Computed values

triclinic Li6V7O14 (P-1); PBE+U; max. atomic spin moment m_s 1.840 Bohr magnetons
InGaSeTe (Cm), -1.5% biaxial strain in the (100) plane; PBEsol; first-shell Ga bond distance (max.) 3.003 Å; lattice strain Δd/d_0 of the (100) planes 1.249 %
TiPO3, sheet; MACE-MPA-0 (machine-learned potential); E_form -2.07 eV per atom
tetragonal LiCu4PAs2 (P4/mmm); PET-MAD-S 1.6 (machine-learned potential); E_form -0.03 eV per atom
trigonal CSi2 (P3m1); MACE-MPA-0 (machine-learned potential); volume 12.4 Å³ per atom
rhombohedral ScInN2 (R-3m); PBE; effective mass of electrons 0.71 mₑ
orthorhombic PbCd2S3 (Imm2); MACE-MPA-0 (machine-learned potential); volume 29.2 Å³ per atom
SnSeS, free-standing 2D crystal; HSE06@PBE; computed lowest direct band-gap energy E_dir 2.086 eV
tetragonal Ba2ZrTiO6 (P4/mmm), +3% isotropic strain within the (001) plane; PBE; orientationally averaged effective hole mass (harmonic average) 1.241 mₑ
NaNO2 (Imm2), +2% uniaxial strain along [010]; GW (G0W0@PBE); computed lowest direct band-gap energy E_dir 6.798 eV [lab value: unstrained NaNO2 (Imm2): optical gap = 3.14 eV (single crystal, 298 K, approximate, optical absorption edge)]
trigonal lithium hexafluoromanganate(IV) (Li2MnF6) (P-31c), (0001)-layered antiferromagnetic order; PBE+U; net magnetic moment μ 0.00 μB/atom
CoAgAl2 (P4mm); PBEsol; average DOS within approximately ±0.2 eV of the Fermi level 0.453 states/eV per atom; ⟨v_F⟩ 4.443 10⁵ m/s; electron spin polarization in an energy window around E_F -14.76 %; max. atomic spin moment m_s 0.753 Bohr magnetons
tetragonal MnFe3Pt4 (I4/mmm); PET-OMat-S (machine-learned potential) (remark: not the ground state); E_form -0.25 eV per atom
cubic Gd2CoTiO6 (Fm-3m); r2SCAN; DOS at E_F 0.479 states/eV per atom; electron spin polarization in an energy window around E_F -13.37 %; max. atomic spin moment m_s 6.877 Bohr magnetons
tetragonal CoNiSi4 (P4/mmm), +1.5% isotropic strain within the (001) plane; WC; average DOS within approximately ±0.2 eV of the Fermi level 0.194 states/eV per atom
trigonal Al4Te2SeS (P3m1); PBE+D3(BJ); orientationally averaged effective hole mass (harmonic average) 0.381 mₑ